First-principles data

1. WNiP (P-62m), (11-21) surface: r²SCAN DFT-r2SCAN adsorption energy of atomic nitrogen -1.68 eV, DFT-r2SCAN adsorption energy of atomic oxygen -1.45 eV, r²SCAN adsorption energy difference ΔE_N* − ΔE_O* -0.23 eV
2. Fe2Si(11-20) (P-3m1, #164), slab: large: r²SCAN DFT-r2SCAN adsorption energy of atomic nitrogen -0.49 eV, DFT-r2SCAN adsorption energy of atomic oxygen -0.46 eV, r²SCAN adsorption energy difference ΔE_N* − ΔE_O* -0.033 eV